DFT results

Dissolved Re in Mo₃Si (Pm3̄n, No. 223) (rich limits set by the pure elements or spontaneous vacancies, ignoring other compounds) was studied in PBEsol on r2SCAN geometries (remark: not checked against measurements), where its equilibrium activation energy of diffusion as an interstitial, from its most stable site (Mo-rich) equals 8.41 eV and its equilibrium activation energy of diffusion as an interstitial, from its most stable site (Si-rich) equals 8.91 eV.